Computed values

At the r2SCAN meta-GGA level, Ge-segregated Mo(110)/Ru(0001) coincidence interface (energetically most stable site, one solute per 1.05 nm², matched 15:16 in surface cells, 24.7° rotated, Ru at 3% and 0.9% strain) (remark: an idealized interface, with no sites tried inside the Ru) shows a distance from the Ge solute to the nearest Ru atom of 2.48 Å, a distance from the Ge solute to the nearest Mo atom of 2.61 Å, a q$_{Bader}$ of the Ge solute of -0.47 e and a Voronoi cell volume of the Ge solute of 15.7 Å3.